Simulation summary

## LiCu2SbS4 (I-42m)
HSE06+D3 results
average volume per atom: 19.2 Å³ per atom

## Mg11Ga18S36 (P1)
HSE06 hybrid DFT results
average volume per atom: 23.6 Å³ per atom